When a dilute Bi solute in NbRuP (Pnma) is calculated with r2SCAN (remark: it replaces P; with a chemical potential of -2.17 eV for the replaced atom), the impurity solution energy relative to its pure element is 2.79 eV.